## zinc-blende SrO (F-43m)
DFT-LDA results
ΔE relative to the B1 phase: 219.7 meV/atom

## ordered HgSe0.5Te0.5 (P3m1)
GGA-PBE results
lowest q = 0 optical phonon frequency ν_opt (minus sign if imaginary): 16.95 cm⁻¹

## Cd2PI (R3m), -0.75% isotropic strain within the (0001) plane
GGA-PBEsol results
strain energy: 1.238 meV/atom
average of the two in-plane principal stresses (tension taken as positive): -0.784 GPa

## manganese telluride (MnTe) (Cmcm)
MS2 results
remark: doubtful: it includes the strain energy of another functional's geometry
heat of formation: -0.23 eV/atom
experiment: MnTe (P63/mmc): formation enthalpy -26.6 kcal/mol (298 K, calorimetry)

## lithium bismuthate (LiBiO3) (R-3c)
GGA-PBEsol results
heat of formation: -1.28 eV/atom

## tetragonal Ruddlesden-Popper Sr3Hf2O7 (I4/mmm), pressure: 3 GPa
HSE06 hybrid DFT results
calculated band gap: 5.25 eV

## Ta2WN3 (P-62m)
r2SCAN meta-GGA results
average DOS within approximately ±0.2 eV of the Fermi level: 0.444 states/eV per atom

## MgPbSSe (R3m), -2.4% biaxial strain in the (11-20) plane, other dimensions held
PET-OMAD-S (machine-learned potential) results
strain energy: 12.21 meV/atom
average of the two in-plane principal stresses (tension taken as positive): -3.788 GPa